First-principles data

Calculations on the gas-phase dissociative ionization e⁻ + GaMe2(dmp) → GaMe(dmp)⁺ + CH3 + 2 e⁻ (dmp: 3-dimethylaminopropyl) with PBE0-D3(BJ)//ωB97X-D3(BJ) (remark: not checked against measurements) yield a thermochemical threshold at 0 K of 7.90 eV. With ωB97M-V//ωB97X-D3(BJ), we obtain for the gas-phase dissociative ionization e⁻ + GaH2Ph → GaHPh + H⁺ + 2 e⁻ (remark: not checked against measurements) a thermochemical threshold at 0 K of 16.91 eV. With B2GP-PLYP-D3(BJ)//ωB97X-D3(BJ), we obtain for the gas-phase dissociative ionization e⁻ + HfCl2(OH) → HfCl2 + OH⁺ + 2 e⁻ (remark: not checked against measurements; spin-contaminated) a thermochemical threshold at 0 K of 18.66 eV. With PBE0-D3(BJ)//ωB97X-D3(BJ), we obtain for the gas-phase dissociative ionization e⁻ + Ti(SiMe3)Cl3 → Ti(SiMe3)Cl2⁺ (rearranged) + Cl + 2 e⁻ (remark: not checked against measurements; a ground state's spin is unsure) a thermochemical threshold at 0 K of 11.11 eV. With B2GP-PLYP-D3(BJ)//ωB97X-D3(BJ), we obtain for Cl⁻ formation from gaseous NbCl3 by electron-induced ion-pair dissociation, leaving NbCl2⁺ (remark: not checked against measurements) a thermochemical threshold at 0 K of 8.83 eV. Calculations on the gas-phase dissociative ionization e⁻ + GeFBr3 → GeBr3 + F⁺ + 2 e⁻ with PBE0-D3(BJ)//ωB97X-D3(BJ) (remark: not checked against measurements) yield a thermochemical threshold at 0 K of 22.18 eV. With ωB97M-V//ωB97X-D3(BJ), we obtain for the gas-phase DEA reaction BCl(NH2)2 + e⁻ → B(NH2)2⁻ + Cl (remark: not checked against measurements) a thermochemical threshold at 0 K of 5.34 eV. With CCSD(T)//ωB97X-D3(BJ), we obtain for the dipolar dissociation (DD) channel e⁻ + Rh(CO)(PF3) → [PF3]⁻ + [Rh(CO)]⁺ + e⁻ (gas phase) (remark: not checked against measurements; some of this molecule's thresholds have a large triples correction) a thermochemical threshold at 0 K of 9.88 eV. Calculations on the gas-phase dissociative ionization e⁻ + InCl(OtBu) → InCl + OtBu⁺ (rearranged) + 2 e⁻ with ωB97M-V//ωB97X-D3(BJ) (remark: not checked against measurements) yield a thermochemical threshold at 0 K of 6.97 eV. Calculations on the gas-phase dissociative electron attachment e⁻ + SiMe2I2 → SiMe2I⁻ + I with PBE0-D3(BJ)//ωB97X-D3(BJ) (remark: not checked against measurements) yield a thermochemical threshold at 0 K of 1.60 eV. With r²SCAN-D4//ωB97X-D3(BJ), we obtain for the gas-phase dissociative electron attachment e⁻ + TiCp2Cl → TiCpCl + Cp⁻ (remark: not checked against measurements) a thermochemical threshold at 0 K of 1.92 eV. Calculations on the gas-phase ion-pair formation e⁻ + SnMe3(acac) → SnMe3⁺ + acac⁻ + e⁻ (acac: acetylacetonato) with PBE0-D3(BJ)//ωB97X-D3(BJ) (remark: not checked against measurements) yield a thermochemical threshold at 0 K of 6.75 eV. Calculations on the dissociative (e,2e) ionization of gas-phase RuBr2(CO)4 to CO⁺ and neutral RuBr2(CO)3 with B2GP-PLYP-D3(BJ)//ωB97X-D3(BJ) (remark: not checked against measurements) yield a thermochemical threshold at 0 K of 15.30 eV. With ωB97M-V//ωB97X-D3(BJ), we obtain for the Rh(OH)⁻ + OH channel of dissociative attachment to Rh(OH)2 in the gas phase (remark: not checked against measurements; a ground state's spin is unsure; spin-contaminated) a thermochemical threshold at 0 K of 2.29 eV. With r²SCAN-D4//ωB97X-D3(BJ), we obtain for the gas-phase dissociative ionization e⁻ + AlMe → Al + CH3⁺ + 2 e⁻ (remark: not checked against measurements) a thermochemical threshold at 0 K of 12.95 eV. With PBE0-D3(BJ)//ωB97X-D3(BJ), we obtain for the gas-phase dissociative electron attachment e⁻ + InEt2Cl → InEtCl⁻ + C2H5 (remark: not checked against measurements) a thermochemical threshold at 0 K of 0.33 eV. With ωB97M-V//ωB97X-D3(BJ), we obtain for the gas-phase dissociative electron attachment e⁻ + ZrCp2Cl2 → ZrCp2Cl⁻ + Cl (remark: not checked against measurements; a ground state's spin is unsure) a thermochemical threshold at 0 K of 3.88 eV. Calculations on the gas-phase dissociative ionization e⁻ + Nb(NtBu)Cl3 → Nb(NtBu)Cl2⁺ + Cl + 2 e⁻ with r²SCAN-D4//ωB97X-D3(BJ) (remark: not checked against measurements) yield a thermochemical threshold at 0 K of 12.15 eV. With ωB97M-V//ωB97X-D3(BJ), we obtain for the SiF(NH2)⁺ + F + 2e⁻ channel in electron ionization of gaseous SiF2(NH2) (remark: not checked against measurements) a thermochemical threshold at 0 K of 13.72 eV. With CCSD(T)//ωB97X-D3(BJ), we obtain for the Mg(OH) + F⁻ channel of DEA to gaseous MgF(OH) (remark: not checked against measurements) a thermochemical threshold at 0 K of 2.76 eV. Calculations on Cl⁻ formation from gaseous MoSCl4 by electron-induced ion-pair dissociation, leaving MoSCl3⁺ with r²SCAN-D4//ωB97X-D3(BJ) (remark: not checked against measurements) yield a thermochemical threshold at 0 K of 6.89 eV. Calculations on the gas-phase ion-pair formation e⁻ + SiCl(OMe)3 → Si(OMe)3⁺ + Cl⁻ + e⁻ with ωB97M-V//ωB97X-D3(BJ) (remark: not checked against measurements) yield a thermochemical threshold at 0 K of 7.63 eV. With CCSD(T)//ωB97X-D3(BJ), we obtain for the gas-phase ion-pair formation e⁻ + BBr3(SMe2) → BBr2(SMe2)⁺ + Br⁻ + e⁻ (remark: not checked against measurements) a thermochemical threshold at 0 K of 6.33 eV. With PBE0-D3(BJ)//ωB97X-D3(BJ), we obtain for the gas-phase dissociative ionization e⁻ + V(NEtMe)4 → V(NEtMe)3 + NEtMe⁺ (rearranged) + 2 e⁻ (remark: not checked against measurements) a thermochemical threshold at 0 K of 8.06 eV.